Computed values

GaFeInF<sub>6</sub> (C2) (spins up-down-up-down) was studied in HISS, where its maximum local spin moment equals 3.504 μB and its ΔE vs. the FM-start solution equals -0.184 meV per Fe atom. Within MACE-MPA-0 (machine-learned potential), PbCo<sub>2</sub>La<sub>2</sub>Ge<sub>3</sub>Si<sub>2</sub> (Ima2) is found to have a ΔH<sub>f</sub> of -0.49 eV atom⁻¹. Within PBEsol, GaIn<sub>2</sub>As<sub>3</sub> (C2/m) (at 3 GPa) is found to have a N(E) within ~0.4 eV of E<sub>F</sub> of 0.315 states/eV per atom. PbCs<sub>2</sub>Cl<sub>2</sub>At<sub>2</sub> (I4/mmm) was studied in TASK, where its conduction-band effective mass equals 0.38 m0. Hg<sub>6</sub>Sr<sub>2</sub>RaAs<sub>6</sub> (P-31m) was studied in PET-MAD-S 1.6 (machine-learned potential), where its elastic constant C<sub>44</sub> equals 10.10 GPa, its ν<sub>H</sub> equals 0.332, its polycrystalline longitudinal sound velocity equals 2.879 km/s, its S-wave velocity of the polycrystalline material equals 1.445 km/s and its Debye temperature from elastic constants equals 159.6 K. Ag<sub>2</sub>Pt<sub>4</sub>MoTi (P-4m2) was studied in r2SCAN, where its density equals 14.95 g cm⁻³, its ⟨d<sub>NN</sub>⟩ equals 2.796 angstrom, its length of lattice vector a equals 3.959 angstrom, its lattice constant c equals 8.077 angstrom and its mean distance d<sub>avg</sub> of the 12 nearest atoms from the Pt site equals 2.818 angstrom. Within MACE-MPA-0 (machine-learned potential), DyInCu3Au (R3m) (remark: without LO-TO splitting) is found to have a maximum zone-center phonon frequency (no LO-TO splitting) of 231 1/cm. ZnP<sub>2</sub> (Pna2<sub>1</sub>) (at 5 GPa) was studied in HSE06, where its computed band gap equals 2.18 eV. In experiments on ZnP2 (β) at ambient pressure, the band gap is 1.6 eV (single crystal, direct, forbidden transition, E perpendicular to c, optical absorption). Ga<sub>2</sub>O<sub>2</sub>ClBr (Pmm2) was studied in r2SCAN+D3(BJ), where its volume equals 16.8 Å³ per atom. Ru<sub>8</sub>Si (I4/mmm) (-1.2% uniaxial strain along [110]) was studied in HSE06, where its N(E) within ~0.2 eV of E<sub>F</sub> equals 0.618 states/eV per atom, its energy relative to the unstrained structure equals 2.231 meV atom⁻¹ and its axial stress under uniaxial loading (tensile positive) equals -4.505 GPa. GaAl<sub>5</sub>PAs<sub>2</sub>Sb<sub>3</sub> (Cm) was studied in r2SCAN, where its computed band gap equals 1.06 eV. Within r2SCAN, Al<sub>5</sub>Co<sub>4</sub>Ta (P4/mmm) (+1% biaxial strain in the (001) plane) is found to have a strain perpendicular to the (001) plane of -0.854 %. Within r2SCAN, Al<sub>3</sub>Ga<sub>3</sub>N<sub>4</sub>P<sub>2</sub> (P3m1) is found to have a spectral reflectance at 589 nm of 20.31 %, an index of refraction at 589 nm of 2.640, an extinction coefficient k at 589 nm of 0.029, an index of refraction at 193 nm of 2.453 and an extinction coefficient k at 193 nm of 2.020. Within MACE-MPA-0 (machine-learned potential), Pd<sub>5</sub>Mo (Cmmm) is found to have a ΔH<sub>f</sub> of -0.07 eV atom⁻¹. Within AM05, In<sub>3</sub>Rh<sub>2</sub>Ru (P4/mmm) is found to have a N(E) within ~0.2 eV of E<sub>F</sub> of 0.371 states/eV per atom. Within MACE-MPA-0 (machine-learned potential), Ni<sub>4</sub>Pt<sub>3</sub>Ge<sub>4</sub> (P3m1) (+0.8% uniaxial strain along [0001]) is found to have an energy relative to the unstrained structure of 0.213 meV atom⁻¹ and an axial stress under uniaxial loading (tensile positive) of 0.575 GPa. famatinite-type In<sub>0.75</sub>Ga<sub>0.25</sub>As was studied in r2SCAN, where its bulk elastic modulus equals 61 GPa. Within PBEsol, Fe3Ni (Pm-3n) is found to have a density of 8.371 g cm⁻³, a ⟨d<sub>NN</sub>⟩ of 2.305 angstrom, a length of lattice vector a of 4.477 angstrom and a mean distance d<sub>avg</sub> of the 14 nearest atoms from the Fe site of 2.602 angstrom. Nb (R-3m) was studied in PBEsol+DMFT, where its computed band gap equals 0.00 eV. Experimentally, Nb (Im-3m) has a band gap of 0 eV (a metal, no gap). Within HSE06, PdCsC<sub>2</sub>N<sub>2</sub>Br (I4/mmm) (at 4 GPa) is found to have a relative volume variation of -17.56 %. Within r2SCAN, CuZr<sub>3</sub>P (Cmcm) (remark: without LO-TO splitting) is found to have a maximum zone-center phonon frequency (no LO-TO splitting) of 419 1/cm. Pd<sub>3</sub>Si<sub>4</sub> (R-3m) was studied in OFR2 (remark: doubtful: it includes the strain energy of another functional's geometry), where its ΔH<sub>f</sub> equals -0.31 eV atom⁻¹. Within PBEsol, AgGe (P6/mmm) is found to have a spectral reflectance at 589 nm of 77.09 %, an index of refraction at 589 nm of 1.487, an extinction coefficient k at 589 nm of 4.447, an index of refraction at 193 nm of 0.889 and an extinction coefficient k at 193 nm of 1.811. Within SG4, Hf<sub>4</sub>N<sub>3</sub> (C2/m) (-3% biaxial strain in the (001) plane, other dimensions held) is found to have a N(E) within ~0.2 eV of E<sub>F</sub> of 0.309 states/eV per atom, an energy relative to the unstrained structure of 44.00 meV atom⁻¹ and an average of the two in-plane principal stresses (tension taken as positive) of -19.42 GPa.